{"formula": "monoclinic ordered Hf0.25Zr0.75S2", "sg": "P2/m", "case": "isolated sheet, 2 monolayers", "xc": "rev-vdW-DF2", "calculated bandgap energy [eV]": 1.11}
{"formula": "monoclinic Cu2HgSeSiTe3", "sg": "Cm", "case": "(010) face, t_film = 4.3 Å", "xc": "DFT-HSE06", "remark": "doubtful: the cells may differ in a second way, such as a distortion that only some of them made, so their differences needn't come from the stated change", "calculated bandgap energy [eV]": 1.77}
{"formula": "rhombohedral AsBiHg", "sg": "R3m", "case": "(11-20) face, t_film = 6.0 Å", "xc": "SG4", "remark": "doubtful: the gap is so narrow that the bands may be crossed or inverted", "calculated bandgap energy [eV]": 0.11}
{"formula": "rhombohedral AlBi3Cs3Ga2H3", "sg": "R3", "xc": "DFT-HSE06", "calculated bandgap energy [eV]": 0.55}
{"formula": "trigonal C3Si2Ti", "sg": "P3m1", "case": "(11-20) face, t_film = 6.3 Å", "xc": "vdW-DF3-opt1", "calculated bandgap energy [eV]": 0.67}
{"formula": "orthorhombic KLi2Sb", "sg": "Pmmn", "case": "(100) face, t_film = 14.2 Å", "xc": "WC", "calculated bandgap energy [eV]": 1.02}
{"formula": "orthorhombic BaH4Mg", "sg": "Cmcm", "case": "(110) face, t_film = 3.9 Å", "xc": "HISS", "calculated bandgap energy [eV]": 4.29}
{"formula": "orthorhombic BNbW", "sg": "Cmcm", "xc": "DFT-HSE06", "calculated bandgap energy [eV]": 0.00}
{"formula": "orthorhombic AlAu4", "sg": "Cmmm", "case": "(010) face, t_film = 14.6 Å", "xc": "DFT-HSE06", "calculated bandgap energy [eV]": 0.00, "measured": "bulk AlAu4 (P213): band gap 0 eV (a metal, no gap)"}
{"formula": "monoclinic Fe2Ir", "sg": "C2/m", "case": "(100) face, t_film = 16.7 Å", "xc": "DFT-r2SCAN", "calculated bandgap energy [eV]": 0.00}
{"formula": "hexagonal CuMg3Y3Zn2", "sg": "P-62m", "case": "(10-10) face, t_film = 19.2 Å", "xc": "DFT-HSE06", "calculated bandgap energy [eV]": 0.00}
{"formula": "monoclinic BrHIn", "sg": "C2/m", "case": "(001) face, t_film = 17.9 Å", "xc": "HSE03", "calculated bandgap energy [eV]": 2.61}
{"formula": "monoclinic CaSc2Zn9", "sg": "C2/m", "case": "(100) face, t_film = 4.3 Å", "xc": "DFT-HSE06", "calculated bandgap energy [eV]": 0.00}
{"formula": "Sc2AsS", "sg": "R-3m", "case": "(10-10) surface, 10.8 Å film", "xc": "DFT-HSE06", "calculated bandgap energy [eV]": 0.00}
{"formula": "hexagonal B3Ir", "sg": "P63/mmc", "case": "(11-20) face, t_film = 5.8 Å", "xc": "DFT-r2SCAN", "calculated bandgap energy [eV]": 0.00}
{"formula": "Ti2SiWC4", "sg": "Cm", "xc": "DFT-HSE06", "calculated bandgap energy [eV]": 0.00}